Computed values

PBEsol gives MgCdSSe (11-20) (No. 156) (thickness t = 16.7 Å) an average nearest-neighbour interatomic distance of 2.475 Å, a slab thickness between the outermost nuclei of 15.07 Å and a min. internuclear distance of 2.368 Å.
PET-MAD-S 1.6 (machine-learned potential) gives the point defect Ga_In⁰ (site 3 of 3) in InGaAs2 (indium gallium arsenide) (No. 38) (32-atom supercell, referenced to the pure elements) a formation energy of -0.09 eV.